Computed values

compound & system & theory & remark & ligand-uptake reaction energy [eV] \\
\hline
a-Al$_{2}$O$_{3}$ with 7.2 F/nm² & reaction AlCl2* + F* + SiCl4(g) → AlCl3* + SiFCl3(g) at a top Al atom (originally bonded to 2 O and 2 F), lateral cell area of 1.11 nm² & ωB97M-V//r2SCAN+rVV10 & not checked against measurements; a state may be metastable; one patch of a glass that a learned potential made; the surface is metastable, as it has a lower form & 0.59 \\
clean a-HfO$_{2}$ & reaction Hf(hfac)* + Hhfac(g) → Hf(hfac)2* + H* (on O) at a top Hf atom (originally bonded to 5 O), lateral cell area of 1.19 nm² & ωB97M-V//r2SCAN+rVV10 & not checked against measurements; a state may be metastable; crowded by its periodic images; one patch of a glass that a learned potential made & -1.55 \\
ZrF$_{4}$(100) in the β phase & reaction Zr* + F* + SiH4(g) → ZrH* + SiH3F(g) at a top Zr atom (originally bonded to 6 F), lateral cell area of 1.54 nm² & RPBE//r2SCAN+rVV10 & not checked against measurements & 0.99 \\
β-ZrF4(100) & reaction Zr(CH3)* + F* + CH4(g) → Zr(CH3)2* + HF(g) at a top Zr atom (originally bonded to 6 F), 1.54 nm² cell & rev-vdW-DF2//r2SCAN+rVV10 & not checked against measurements & 2.54 \\